Simulation summary

At the DFT-PBEsol level, Sc1 Te1 Zr1 (P4/nmm, #129) shows a V/N of 22.0 Å³ per atom. According to DFT-PBEsol, Nb1 O4 V1 (I4₁/a, #88) has a V/N of 9.9 Å³ per atom.